Calculated properties

The (111) surface of AuIn2 (Fm-3m) (15.1 Å film) was studied in r²SCAN, where its density of states within about 0.2 eV of the Fermi level equals 0.395 states/eV per atom.
The (100) face of B11 TiCu (film thickness 4.7 Å) was studied in RPBE, where its surface energy equals 1.81 J/m2.
Within MACE-MPA-0 (machine-learned potential), BaCaRu2O6 (Fm-3m) is found to have a formation energy of -1.82 eV/atom.
The (110) face of zinc-blende ZnO (film thickness 11.3 Å) was studied in r²SCAN, where its ionization energy equals 6.10 eV. Experimentally, ZnO (P63mc) has an ionisation energy of 7.92 eV.